First-principles data

According to r2SCAN+rVV10, Au2BaSiSeS3 (P1, No. 1) has a hole mass along an axis tilted 12° from [1−1−1] of 0.29 m₀, a hole mass along an axis tilted 13° from [01−1] of 0.44 m₀ and an effective hole mass along a direction 7° from the a axis of 1.6 m₀. According to r2SCAN+rVV10, ordered SrBr1.5Cl0.5 (C2/m, No. 12) has a b-axis hole effective mass of 3.8 m₀, a hole effective mass along the a axis of 5.4 m₀ and an effective mass of holes along c* of 27 m₀. According to r2SCAN+rVV10, TlAu3O6 (C2/m) has a hole effective mass mh* at 8° from the (001) normal of 1.0 m₀, an effective hole mass along a direction 8° from the a axis of 1.4 m₀ and a b-axis hole effective mass of 1.7 m₀. At the r2SCAN+U+rVV10 level, CoO2F2 (P2/c, No. 13) shows a mh* along c of 15 m₀.